Computed values

compound; space group; system; method; remark; result
C3Lu3Y; R3c; -; r²SCAN; -; bulk modulus 96 GPa
(011) Ga4InMg2 surface; Imm2; -; r²SCAN; -; surface energy 0.74 J/m2
As5Sn2; C2/m; -; r²SCAN; -; formation energy -0.02 eV/atom
In3ZnZr2; Cmmm; -; r²SCAN; -; bulk modulus 95 GPa
BReW; Ima2; -; r²SCAN; -; "shear modulus 185 GPa; Young's modulus 477 GPa"
Bi5K11O12; Cm; -; r2SCAN+rVV10; -; volume 21.2 Å³/atom
BrInS; P2_1/c; -; HSE06; -; computed band gap 3.51 eV
HfN3Ta; R-3; wavelength: 355, thickness: 2000, diameter: 80, bias: 5, gap: HSE06, bands: semilocal, permittivity: 11.3; AMSET (on r2SCAN's bands); with an input set by hand; "mobility of electrons in the photodiode 118.2 cm²/(V s); mobility of holes in the photodiode 48.7 cm²/(V s)"
LiO3Pa; R-3c; -; r²SCAN; -; volume 13.2 Å³/atom
TiV2O7; Pa-3; -; r2SCAN+U+rVV10; -; net magnetic moment 0.00 μB/atom
LiMnRu8; P-6m2; -; r²SCAN; -; "density 10.63 g/cm³; energy above competing phases 77 meV/atom; cohesive energy 5.47 eV/atom; states at Fermi level 0.84 per eV per atom"
Bi7In3Mg2Ta3; P4/nmm; -; r2SCAN, intrinsic part, bands filled at 300 K; two meshes differ by 22; spin Hall conductivity in r2SCAN with the spin along its own flow 30 ħ/e S/cm